Calculations on Ta(Nb) in Z phase (CrNNb) (substitution level 1/8) with PET-OMat-S (machine-learned potential) yield a ΔE_sub of -0.29 eV.

Calculations on Ge(Rh) in L10 RhV (substitution level 1/16) with r2SCAN-L (remark: doubtful: it includes the strain energy of another functional's geometry) yield a ΔE_sub of -0.03 eV.